{"compound": "Cd2K2OSe2", "space_group": "C2/m, monoclinic", "system": "-3% isotropic strain within the (010) plane", "method": "r2SCAN", "calculated minimum direct band gap [eV]": 1.896}
{"compound": "potassium peroxide", "space_group": "C2/m, monoclinic", "method": "MGGAC", "calculated minimum direct band gap [eV]": 3.088}